| compound | space group | case | method | remark | result |
|---|---|---|---|---|---|
| TiSiO4 | #216 | Ga_Si center, 1 in 4 | PBEsol | - | energy of substitution 5.57 eV |
| ordered Co5Mo0.5W0.5Si4 | #139 | - | r2SCAN | - | density of electronic states g(E) within roughly 0.4 eV on either side of the Fermi level 0.312 states/eV per atom; spin polarization around the Fermi energy 30.43 %; maximum site-projected spin moment 0.914 μ_B |
| Zn6La2Ge3 | #189 | - | HSE06 | - | density of electronic states g(E) within roughly 0.4 eV on either side of the Fermi level 0.119 states/eV per atom |
| Hf3Sc2N4 | #164 | Pb_Hf center (3-fold site), 1 in 12 | r2SCAN+SOC | - | density of electronic states g(E) within roughly 0.4 eV on either side of the Fermi level 0.267 states/eV per atom |
| AuPt3La | #44 | - | PET-MAD-S 1.6 (machine-learned potential) | - | V/N 19.7 Å³/atom |
| ZrIrRhIn | I-4m2 | Cu substituting for Ir, 1 in 8 | PBEsol | - | density of electronic states g(E) within roughly 0.4 eV on either side of the Fermi level 0.381 states/eV per atom |
| Pd6CoMn | #123 | neutral V_Pd center (next to 4 Co and 8 Pd), 32-atom cell, from the pure elements | SevenNet-l3i5 (machine-learned potential) | - | formation energy 1.28 eV |
| (001)-oriented GaZn2Ag8 surface | #12 | 12.2 Å film | SOGGA | doubtful: it includes the strain energy of another functional's geometry | specific surface energy 1.33 J/m^2 |
| RuO2 | #205 | N_O center, 1 in 32 | HSE06 | doubtful: it includes the strain energy of another functional's geometry | energy of substitution 2.82 eV |
| TaZr2HfN4 | #156 | - | r2SCAN | - | cell length a 3.110 Å; length of lattice vector c 11.01 Å |
| AlZnNO | #29 | - | PBEsol | - | Debye temperature from elastic constants 605.9 K |
| Al3NiCo2 | #156 | neutral Co_Ni center, 54-atom cell | r2SCAN | - | average nearest-neighbor outward relaxation at the defect site -0.005 Å |
| LaTaN2O | Pbcm | (010) surface, 11.2 Å film | vdW-DF | doubtful: it includes the strain energy of another functional's geometry | specific surface energy 1.41 J/m^2 |
| V2W6Sn | Immm | - | PET-OMAD-S (machine-learned potential) | - | formation enthalpy 0.10 eV/atom |
| Ag4Zn5 | I4/mmm | (100) surface, 16.5 Å film | HSE06 | doubtful: it includes the strain energy of another functional's geometry | specific surface energy 1.04 J/m^2 |
| PdNiGe | #189 | - | MACE-MPA-0 (machine-learned potential) | - | Debye temperature from elastic constants 242.8 K |